1. monolayer boron phosphide on a polar monolayer of α-In2Se3-type Ga2Se3, 2×2 on √3×√3 cells, rotated by 30°, the polar layer strained to fit, the polar layer's dipole towards boron phosphide, which lies on its fourfold side: HSE06 on r2SCAN+rVV10 geometries (remark: not checked against measurements) valence band offset (boron phosphide's edge minus the polar layer's) -0.468 eV, valence band edge of boron phosphide relative to the vacuum below the polar layer -6.894 eV, conduction band offset (boron phosphide's edge minus the polar layer's) -0.965 eV, conduction band edge of boron phosphide relative to the vacuum below the polar layer -5.567 eV